Formula  System  Method  Remark  ε(0/-1) − E_VBM, In0.5Ga0.5As [eV]
As dangling bond (backed by one Al, one Ga and one In) with added Br near the interface of Al2O3 on As-terminated In0.5Ga0.5As(001)  0.8 Å deep in In0.5Ga0.5As, measured from interface 2, its As-terminated (001) bottom face adjoining Al2O3  TASK  one site in one model; one charge is only metastable; a lower structure may be missing; the passivant also bonds to other atoms; the passivant doesn't stay bonded at the defect; the defect moves or rebonds away from this site; a nearby site is lower; a lower state of another sort isn't counted; the same calculation in HSE06 missed its lab check  -0.94